Computed values

| formula | symmetry | case | method | result |
|---|---|---|---|---|
| monoclinic La2Y3Sn4 | P2_1/c | 119Sn Mössbauer spectrum | r2SCAN | mean isomer shift against CaSnO3 or SnO2 1.85 mm/s |
| Pd9PtBi2 | P4/mmm | - | r2SCAN | electrons per atom (filled shells, Bi 6p) 2.9; band centre from the Fermi level (filled shells, Bi 6p) -4.49 eV |
| trigonal RbTlCdCl6 | P312 | - | HSE06 | calculated least direct gap 3.71 eV; calculated band gap with spin-orbit coupling 3.65 eV; calculated least direct gap with spin-orbit coupling 3.69 eV |
| FrKF4 | C2/c | - | r2SCAN | sizes of spin moments (with spin-orbit coupling, F) 0.47 μB |